According to transition-state theory on HSE06-D3(BJ)//r²SCAN+rVV10, the reaction O-SiCl3* + H2O → O-SiCl2(OH)* + HCl (co-reactant's ligand exchange; following O-H* + SiCl4 → O-SiCl3* + HCl; the grafted Si is bonded to one O of the surface) on OH-terminated amorphous SiO2 (4.1 OH/nm²) (1.45 nm² cell) (remark: r2SCAN+rVV10 missed its lab check on barriers; a higher saddle may lie on the way; one patch of a glass that a learned potential made) has a log10 of the rate constant of crossing the barrier in s⁻¹ (from the adsorbed state, 300 °C) of 3.6 and a log10 of the rate constant of crossing the barrier in s⁻¹ (from the adsorbed state, 400 °C) of 4.6.
At the HSE level, normal Ga-O bond near the interface of a-Al2O3 on a-In3GaZn2O8 (0.4 Å into the amorphous Al2O3 from interface 1, total charge 0, reaction: Ga-O + H2 → Ga-H + H-O) (remark: one path at one site in one model; not checked against measurements) shows a forward barrier of 1.40 eV, a reverse barrier of 0.25 eV and a reaction energy (final less initial state) of 1.14 eV.
At the r²SCAN level, a Zn atom (bonded to 4 O; 3.32 Å from the defect) at an O vacancy (charge +2; the missing O was bonded to 4 Zn; nearest metals Zn at 2.0 Å, Zn at 2.1 Å, Zn at 2.2 Å, Zn at 2.8 Å and Zn at 3.3 Å) in amorphous In-Ga-Zn-O (In:Ga:Zn = 1:1:4) (remark: not checked against measurements; a learned potential made the glass; without the cell's charged background, about 0.2 eV higher per unit of positive charge; with the core hole its sign may differ) shows an initial-state Zn 1s binding-energy shift (relative to its element's mean in the defect-free film) of 0.50 eV and an initial-state Zn 1s binding-energy shift (relative to the same atom without the defect) of 0.24 eV.
According to HSE06-D3(BJ)//r²SCAN+rVV10, the reaction Ni* + 2 Cl* + Htfac(g) → Ni vacancy + NiCl(tfac)(g) + HCl(g) (tfac = trifluoroacetylacetonate) at a top Ni atom (originally bonded to 5 Cl) on (10-14) facet of NiCl2 (1.44 nm² cell) (remark: r2SCAN+rVV10 missed its lab check on which materials etch) has an overall reaction energy per atom removed of 3.08 eV.